First-principles data

r2SCAN meta-GGA run on GaAl2 in C2/c, neutral Al-on-Ga antisite, 36-atom cell, Ga-rich (remark: doubtful: it includes the strain energy of another functional's geometry) finished: formation energy = -0.3 eV
MS2 run on beta-cristobalite SiO2 in I-42d, neutral Cu interstitial, under +1% of biaxial strain in the (001) plane, 24-atom cell finished: net spin moment of the cell = 1 μB, largest spin moment on one atom = 0.247 μB
HSE06@PBE run on ZrSiO₄ in No. 216, (110) surface, 8.8 Å film finished: ionization potential = 7.2 eV
RPBE run on HfNbZr₂Ti₂N₆ in No. 38 finished: formation energy = -1.4 eV/atom
DFT-LDA run on Zr₄AgCu intermetallic in No. 12, (100) surface, 5.7 Å film finished: density of states within about 0.2 eV of the Fermi level = 1.945 states/eV per atom
r2SCAN+D3(BJ) run on Hf₃ZrC₂Si₂ in No. 6 finished: density of states within about 0.4 eV of the Fermi level = 0.256 states/eV per atom
PET-OMAD-S (machine-learned potential) run on HfTaC2 in R-3m, (11-20) surface, 4.8 Å film finished: surface energy = 3.8 J/m2
DFT-LDA run on CoNiSi₄ (cobalt nickel silicide) in No. 59, (100) surface, 7.5 Å film finished: work function = 5.2 eV